formula & symmetry & case & theory & remark & result & experiment \\
\hline
trigonal MgCa2S3 & P-3m1 & P substituting for S (next to 6 Ca), 1/12 substitution & PBEsol & doubtful: the moment doesn't fit the electron count, so bands are partly filled on this k-mesh & net spin magnetization integrated over the cell 0.888 Bohr magnetons; largest local spin magnetic moment μ_spin 0.252 Bohr magnetons & - \\
tetragonal AuRuTa(110) surface & I4mm & 9.3 Å slab & PBEsol & - & work function 4.95 eV & - \\
In3Ga4AlN8 & P3m1 & neutral Ga vacancy (site 4 of 4), 48-atom cell & HSE06 & - & computed widest gap in the density of states around EF 0.471 eV; computed highest occupied to lowest unoccupied eigenvalue gap 0.471 eV; net spin magnetization integrated over the cell 3 Bohr magnetons; largest local spin magnetic moment μ_spin 0.521 Bohr magnetons & - \\
rhombohedral HfLaP2 & R-3m & neutral interstitial P, supercell of 28 atoms & PBEsol & - & electronic DOS in a window of about ±0.4 eV centered on the Fermi energy 0.365 states/eV per atom & - \\
monoclinic NiTiSi4 & C2/m & neutral missing Ti atom, supercell of 36 atoms & HSE06 & - & electronic DOS in a window of about ±0.4 eV centered on the Fermi energy 0.258 states/eV per atom & - \\
Ru2TaVO8 & Imm2 & - & LDA & doubtful: it includes the strain energy of another functional's geometry & formation enthalpy -2.30 eV/atom & - \\
Y2Co3Ge & P63/mmc & (10-10) surface, 4.5 Å film & PBEsol & - & net spin moment 0.30 μ_B/atom & - \\
rhombohedral Al3Pd4Zr & R-3m & - & r2SCAN & - & electronic DOS in a window of about ±0.4 eV centered on the Fermi energy 0.509 states/eV per atom & - \\
AlB2-type YB2 & P6/mmm & Pd substituting for Y, 1 in 18 & PBEsol & - & electronic DOS in a window of about ±0.4 eV centered on the Fermi energy 0.330 states/eV per atom & - \\
monoclinic ZrGe2N4 & Cc & In substituting for Zr, In doping level: 25% & SCAN+rVV10 & - & net spin magnetization integrated over the cell 0.999 Bohr magnetons; largest local spin magnetic moment μ_spin 0.521 Bohr magnetons & - \\
hexagonal NiScLaP2(10-10) surface & P6_3mc & 13.8 Å slab & r2SCAN & - & electronic DOS in a window of about ±0.2 eV centered on the Fermi energy 0.388 states/eV per atom & - \\
orthorhombic FeSr2O3(001) surface & Immm & 12.4 Å slab & r2SCAN & - & electronic DOS in a window of about ±0.2 eV centered on the Fermi energy 0.117 states/eV per atom; spin polarization near EF 20.96 %; largest local spin magnetic moment μ_spin 3.455 Bohr magnetons & - \\
orthorhombic FeSO4 & Pmn2_1 & neutral missing O atom (site 2 of 3), supercell of 24 atoms & r2SCANh & not the ground state & computed widest gap in the density of states around EF 2.695 eV; computed highest occupied to lowest unoccupied eigenvalue gap 2.695 eV; net spin magnetization integrated over the cell 16 Bohr magnetons; largest local spin magnetic moment μ_spin 3.636 Bohr magnetons & - \\
monoclinic AuYSrSe2S & Pm & - & PBEsol & - & atomic volume 24.4 A^3/atom & - \\
Ti2VGe2 & P4/mbm & (100) surface, 13.1 Å film & BEEF-vdW & - & work function 4.20 eV & - \\
zinc-blende AlP & F-43m & Mo substituting for Al, 1 in 27 & r2SCAN+D3(BJ) & doubtful: the moment doesn't fit the electron count, so bands are partly filled on this k-mesh & net spin magnetization integrated over the cell 2.75 Bohr magnetons; largest local spin magnetic moment μ_spin 1.702 Bohr magnetons & - \\
triclinic ordered MgSi0.75Ge0.25P0.5As1.5 & P1 & - & r2SCAN & - & formation enthalpy -0.43 eV/atom & - \\
Hg2Zn3Se4Te & Imm2 & (010) surface, 8.4 Å film & HSE06 & - & VBM depth below vacuum 5.28 eV & - \\
Ti8C4NO3 & R-3m & Si substituting for C (site 1 of 2), 25% Si & HSE06 & - & electronic DOS in a window of about ±0.4 eV centered on the Fermi energy 0.309 states/eV per atom & - \\
monoclinic Al3Ga3N5P & Pm & neutral missing N atom (site 5 of 5), 24-atom cell, chemical potentials of the pure elements & optB86b-vdW & doubtful: it includes the strain energy of another functional's geometry & formation enthalpy 4.04 eV & - \\
orthorhombic SnGeTe3(010) surface & Ima2 & 18.9 Å slab & LDA & - & computed VBM–CBM gap 0.00 eV & - \\
tetragonal AlGa8Sc2 & P4/mmm & - & r2SCAN & - & electronic DOS in a window of about ±0.4 eV centered on the Fermi energy 0.334 states/eV per atom & - \\
Y2La3 & - & (10-11)-oriented slab, around 9 Å thick, {733} surface in the parent cubic setting & HISS & - & work function 3.15 eV & - \\
keatite (SiO2) & - & neutral missing Si atom (site 2 of 2), supercell of 36 atoms & HISS & doubtful & computed widest gap in the density of states around EF 4.588 eV & undoped SiO2 (phase not stated): band gap = 9.0 eV (300 K) \\
TiS & P63/mmc & Co substituting for Ti, 1 in 18 & PBEsol & - & substitution energy 2.89 eV & - \\
orthorhombic Cu4Ni3Co & Fmm2 & - & r2SCAN & - & electronic DOS in a window of about ±0.4 eV centered on the Fermi energy 0.874 states/eV per atom; spin polarization near EF -59.15 %; largest local spin magnetic moment μ_spin 2.020 Bohr magnetons; ΔE_mix vs. Pmma NiCu and Pmma CoCu 8.442 meV/atom & - \\
MoSi2 & Pnma & As substituting for Si (10-fold site), 1 in 16 & r2SCAN & - & substitution energy 0.65 eV & - \\
rhombohedral ordered Ba0.5Sr0.5Se0.5Te0.5(11-20) surface & R3m & 9.3 Å slab & PBEsol & - & VBM depth below vacuum 4.13 eV & - \\
hexagonal GaPt2Mg4Si & P-6m2 & - & HSE06 & doubtful: it includes the strain energy of another functional's geometry & formation enthalpy -0.74 eV/atom & - \\
C15 V2Ta & - & Bi substituting for Ta, Bi doping level: 25% & MS1 & - & electronic DOS in a window of about ±0.4 eV centered on the Fermi energy 1.030 states/eV per atom & - \\
hexagonal Ta4SrO11 & P6_322 & Sc substituting for Ta (site 1 of 2), 1/8 substitution & r2SCAN+rVV10 & - & substitution energy 4.61 eV & - \\
monoclinic MnMg2BaSe4 & P2_1/m & - & M06-2X & - & computed widest gap in the density of states around EF 5.056 eV; computed highest occupied to lowest unoccupied eigenvalue gap 5.056 eV; largest local spin magnetic moment μ_spin 4.473 Bohr magnetons & - \\